Simulation summary

[DFT (PBEsol)] O8 Ti3 Zr1 in #8: average distance d_avg from O to the 3 nearest atoms = 1.988 Å
[DFT (r2SCAN)] O3 S5 Zr4 in #6: average distance d_avg from O to the 3 nearest atoms = 2.172 Å, average distance d_avg from S to the 3 nearest atoms = 2.610 Å